DFT results

Task: estimate the ωB97M-V//ωB97X-D3(BJ) result for the gas-phase ion-pair formation e⁻ + Ge(OEt)3 → Ge(OEt)2⁻ + OEt⁺ (rearranged) + e⁻ (remark: not checked against measurements).
Answer: thermodynamic energy threshold E$_{thr}$ at 0 K 7.42 eV

Task: estimate the rev-vdW-DF2 result for the reaction cyclo[CCCCHCHCH]* → CCHCHCHCC* on Rh(211) (remark: the barrier may be too low, as DFT didn't follow the whole path).
Answer: length of the breaking C-C bond at the TS 1.87 Å, imaginary frequency of the transition state (magnitude, rigid slab) 146 cm^-1, net Bader charge of the adsorbate at the transition state -0.68 e and ZPE correction to E$_a$,fwd -0.08 eV

Q: What does PBEsol ΔSCF on HSE06 geometries give for an N atom (bonded to 3 Si at 1.71 to 1.78 Å; 3.4 Å from the defect's centre; 3.7 Å into the amorphous Si3N4 from the interface) at an N vacancy (charge -3; 5.8 Å into the amorphous Si3N4 from the interface) in a stack of Si$_3$N$_4$ capped with SiO$_2$ (remark: atoms' shifts narrowly missed their lab check; one small model of the interface; atoms move off their sites; not converged with the cell's size)?
A: The N 1s core-level shift relative to the same atom in the defect-free structure is -1.54 eV and the N 1s initial-state shift referenced to the same atom without the defect is -1.54 eV.

Q: What does r2SCAN give for F on O's site in α-quartz SiO2 [P3221] (charge -1, C1 symmetry, atom: the defect's F, with 1 Si as neighbours)?
A: The Einstein wavenumber ν̃_E in the stiffest direction with the remaining atoms held fixed is 532 cm^-1, the single-atom vibrational frequency along the axis of intermediate stiffness with all other atoms frozen is 282 cm^-1 and the single-atom vibrational frequency in the softest direction with all other atoms frozen is 265 cm^-1.